DFT results

CCSD(T)//ωB97X-D3(BJ) run on gas-phase dissociative electron attachment e⁻ + c-C5H10 → C5H9⁻ (SMILES [CH]1CCCC1) + H, parent molecule: cyclopentane (remark: not checked against measurements) finished: thermochemical onset at 0 K = 4.20 eV